DFT results

Calculations on cubic GaIrMnTa in F-43m with r2SCAN yield a bulk over shear modulus of 2.03, a longitudinal sound speed of 5.37 km/s, a transverse sound speed of 2.93 km/s, a mean sound speed of 3.27 km/s, a Debye temperature of 403 K and a minimum lattice thermal conductivity of 1.1 W/(m K).